the gas-phase dissociative ionization e⁻ + Rh(hfac)(C2H4)2 → Rh(hfac)(C2H4)⁺ + C2H4 + 2 e⁻ (hfac: hexafluoroacetylacetonato) was studied in r²SCAN-D4//ωB97X-D3(BJ) (remark: not checked against measurements), where its thermochemical threshold Eth(0 K) equals 9.77 eV.
A C atom (bonded to 3 H and N; one of 6 alike) of intact adsorbed In(NMe2)3 on pristine am-InGaZnO4 surface (coverage 0.86 per nm²) was studied in PBEsol ΔSCF on r²SCAN+rVV10 geometries (remark: its lab check passed, but had no case like this; one small patch, and a learned potential made the glass), where its C 1s binding energy (referenced to the vacuum level of the adsorbate-free surface, calibrated to one measured line) equals 291.31 eV.
Within r2SCAN, an O atom (bonded to 1 In and 3 Zn; 3.80 Å from the defect) at an O vacancy holding two H (charge 0; as two H on metals; the missing O was bonded to 3 In; nearest metals In at 2.0 Å, In at 2.3 Å, In at 2.8 Å, Zn at 3.5 Å and Zn at 3.6 Å) in non-crystalline In-Zn oxide of metal composition In:Zn = 1:5 (remark: not checked against measurements; a learned potential made the glass; with the core hole its sign may differ) is found to have an initial-state ΔBE(O 1s) vs. the O mean in the defect-free film of 0.04 eV and a ΔEB(O 1s, initial state) with respect to the same site in the defect-free cell of 0.04 eV.
Within r²SCAN+rVV10, monolayer α-In2Se3 (tetrahedral side down) sliding over monolayer α-In2Se3 (tetrahedral side up) from the AcBbA BcCaB to the AcBbA CaAbC configuration (at -4% biaxial strain, sites lettered from the bottom, anions in capitals) (remark: this method missed its lab check; a layer's own planes slip at some shifts, so it may keep its form only by symmetry) is found to have a domain wall width w_shear (FK model) of 4.19 nm.
Within B2GP-PLYP-D3(BJ)//ωB97X-D3(BJ), ion-pair production in the gas phase (e + GaCl2(NC4H8) → GaCl(NC4H8)⁺ + Cl⁻ + e) (ligand: pyrrolidino) (remark: not checked against measurements) is found to have a thermochemical threshold Eth(0 K) of 7.80 eV.
Within r2SCAN, an O atom (bonded to 3 In and 1 Ga; 2.85 Å from the defect) at an O vacancy holding two H (charge +2; as one H on metal and a hydroxyl; the missing O was bonded to 1 In and 2 Ga; nearest metals Ga at 1.6 Å, In at 2.1 Å, Ga at 2.7 Å, Ga at 3.0 Å and In at 3.2 Å) in non-crystalline In-Ga oxide of metal composition In:Ga = 1:1 (remark: such values missed their lab check; a learned potential made the glass; the sign means little, as η is near 1) is found to have a C_Q (e²qQ/h) of ¹⁷O of 2.64 MHz and an electric field gradient asymmetry parameter of 0.91.
Within LAK, NbS (P-6m2) (r2SCAN structure) is found to have an average Fermi velocity of 6.21 ×10⁵ m/s.
Within r²SCAN on r²SCAN+rVV10 geometries, adsorbed atomic O on adsorbate-free Cu (111) facet (coverage 1.14 per nm²) is found to have a work function of the adsorbate-covered surface of 5.10 eV.
F on Se's site in free-standing monolayer 2H-MoSe2 was studied in r²SCAN+rVV10 (remark: such values missed their lab check), where its E(1+/0) - E_VBM equals 0.77 eV, its E_CBM - E(1+/0) equals 0.80 eV, its ε(+1/0) vs. vacuum equals -4.81 eV, its E(0/1-) - E_VBM equals 1.76 eV, its E_CBM - E(0/1-) equals -0.19 eV and its ε(0/-1) vs. vacuum equals -3.82 eV.
Within r²SCAN+rVV10, a neutral Sn atom on Ga's site in β phase of the clean GaAs(001)-c(4×4) surface (1.28 nm² cell) is found to have a ⟨d(Sn–host)⟩ for Sn in atomic layer 3 of 2.60 Å, a mean length of the Sn atom's bonds to the host (in the fifth atomic layer) of 2.60 Å, a mean length of the Sn atom's bonds to the host (in the seventh atomic layer) of 2.60 Å and a mean length of the Sn atom's bonds to the host (in the ninth atomic layer) of 2.60 Å.
Within HSE06 ΔSCF on r²SCAN+rVV10 geometries, a surface Si atom (bonded to 4 Si; 2.8 Å below the surface's top heavy atom; one of 9 alike) of Cl-capped Si(111) with Cl bonded 1:1 to the top-layer Si atoms is found to have an EB(Si 2p3/2) (E_vac = 0, calibrated to one experimental line) of 105.06 eV and a silicon 2p3/2 core-electron binding energy shift (ΔCEBE) from the same level in the substrate of -0.17 eV.
an M-phase (P21/c) Hf0.5Zr0.5O2 (111) film with 5 layers of metal ions and vacuum on both sides (Hf and Zr in alternate planes, with 4 H2O taken up on each face per 49 Å² cell) was studied in r²SCAN+rVV10 (remark: not checked against measurements; sensitive to the arrangement of H), where its average Bader charge on the cations of cation plane 1, counting from the surface of higher vacuum energy equals 2.67 e, its average Bader charge on the cations of cation plane 2, counting from the surface of higher vacuum energy equals 2.66 e, its average Bader charge on the cations of cation plane 3, counting from the surface of higher vacuum energy equals 2.66 e, its average Bader charge on the cations of cation plane 4, counting from the surface of higher vacuum energy equals 2.66 e and its average Bader charge on the cations of cation plane 5, counting from the surface of higher vacuum energy equals 2.67 e.
TiRe (Pm-3m) (r2SCAN structure) was studied in HSE06 + Boltzmann transport with a constant mean free path (remark: not checked against measurements), where its transverse orbital magnetoresistance Δρ/ρ at Bλ = 100 T nm (averaged over three axes) equals 0.29 %, its transverse orbital magnetoresistance Δρ/ρ at Bλ = 1000 T nm (averaged over three axes) equals 11 %, its three-axis-averaged longitudinal orbital magnetoresistance at Bλ = 100 T·nm equals 0.073 % and its three-axis-averaged longitudinal orbital magnetoresistance at Bλ = 1000 T·nm equals 1.8 %.
Within r2SCAN, N on O's site next to interstitial H in α-quartz SiO2 (P3221) (charge 0, C1 symmetry, atom: the defect's H, with 1 N as neighbours) is found to have a d(H···O) in N–H···O (nearest facing acceptor) of 2.39 Å, a N···O separation in the N–H···O contact with the nearest acceptor that the bond faces of 3.35 Å and a θ(N-H...O) to the closest acceptor in front of the N-H bond of 156 degrees.
Within r²SCAN-D4//ωB97X-D3(BJ), the gas-phase ion-pair formation e⁻ + VO(OMe) → V(OMe)⁺ + O⁻ + e⁻ (remark: not checked against measurements) is found to have a thermochemical threshold Eth(0 K) of 11.44 eV.
Within r²SCAN on PBEsol geometries, randomly placed Si atoms on Ti sites in Ti (P63/mmc) (12.0 per 100 lattice sites) is found to have a g(EF), electronic density of states per atom at the Fermi level of 0.90 states/(eV atom).
B32 LiZn was studied in r²SCAN + Boltzmann transport (remark: this method missed its lab check), where its electron mean free path at 295 K, ρλ/ρph equals 11.7 nm and its current-weighted average mean free path of electrons at 295 K equals 12.2 nm.
Within HSE06, Cu_Bi in alpha-Bi2Te3 is found to have a nearest-neighbour Cu–Te distance, charge state -2 of 2.54 Å and an off-center distance of the Cu dopant, charge state -2 of 1.26 Å.
one Ga atom on unsupported perfect graphene was studied in rev-vdW-DF2 on r²SCAN+rVV10 geometries (remark: the same calculation in r2SCAN+rVV10 missed its lab check; may not be converged), where its E_sheet + E_free atom − E_sheet+atom at the most stable site equals 1.02 eV and its ETS − E_free atom for penetration through the sheet equals 8.76 eV.
(La_Hf, V_O) defect pair at the 180° domain wall parallel to (010) in the polar orthorhombic Pca2₁ phase of Hf0.5Zr0.5O2 (with the tetragonal pattern reversed and the polar layers in register, which is locally Pbca, cations ordered in planes that alternate along c, charge +1, defect at (0, 0, 0) and (0.25, -0.25, -0.25) of the non-polar parent's cell, 3-fold O site, one defect per 53 Å² of wall, wall moving with oxygen crossing the cation plane) was studied in PBEsol on r²SCAN+rVV10 geometries (remark: not checked against measurements; the defect partly reverses its neighbours; the defect changes its form as the wall passes; a layer can be half reversed, so the wall's places are only nominal; a lower path may be missing; a lower form on the path isn't counted; a well on the path isn't counted; an upper bound; uncorrected for its images' field, which can attract the wall), where its domain-wall step barrier through the defect, easier direction equals 1.234 eV and its energy barrier for the domain wall to step through the defect in the harder direction equals 1.451 eV.
Within transition-state theory on RPBE with rev-vdW-DF2's prefactor, a single Mn adatom on bare tetragonal W2N(001), of the β-Mo2N type (remark: the same calculation in r2SCAN+rVV10 missed its lab check on barriers; the adatom is metastable, as it's lower once it enters or rearranges the surface; the surface is metastable, as it has a lower form) is found to have a single-path hopping rate in the most favorable direction at 25 °C of 1000 s⁻¹, a single-path hopping rate in the most favorable direction at 100 °C of 82000 s⁻¹, a single-path hopping rate in the most favorable direction at 250 °C of 1.3e+07 s⁻¹ and a single-path hopping rate in the most favorable direction at 400 °C of 2.1e+08 s⁻¹.
Hf0.5Zr0.5O2 in the polar orthorhombic Pca2_1 structure with Y replacing 3.12% and Gd replacing 3.12% of the cations, charge-balanced by vacancies on 1.56% of the O sites (stress-free, one quasi-random Hf15Zr15YGdO63 cell, single domain, axis 1 the long one and 3 along the polarization as counted from fluorite) was studied in PBEsol (remark: not checked against measurements), where its d33 piezoelectric coefficient equals -2.4 pm/V, its d31 piezoelectric coefficient equals -1.6 pm/V, its d32 piezoelectric coefficient equals -2.7 pm/V, its d15 piezoelectric coefficient equals -2.5 pm/V, its d24 piezoelectric coefficient equals 8.4 pm/V and its substrate-clamped piezoelectric response d33,f along c equals -3.84 pm/V.
Within r2SCAN, an O atom (bonded to 3 In and 1 Zn; 3.43 Å from the defect) at an O vacancy holding one H (charge +1; as H on metal; the missing O was bonded to 1 Ga and 2 Zn; nearest metals Ga at 1.9 Å, Zn at 2.0 Å, Zn at 2.3 Å, In at 3.0 Å and Ga at 3.4 Å) in a-InGaZnO (In:Ga:Zn = 5:1:3) (remark: such values missed their lab check; a learned potential made the glass) is found to have a C_Q (e²qQ/h) of ¹⁷O of 2.57 MHz and an electric field gradient asymmetry parameter of 0.75.
Within BEEF-vdW on rescaled rev-vdW-DF2 geometries, Cu in place of one Ru atom 4.6 Å below the Ru(10-10) surface (remark: the same calculation in rev-vdW-DF2 missed its lab check on pure metals) is found to have an E_f(Cu_Ru) with respect to solid Cu and Ru of 0.81 eV.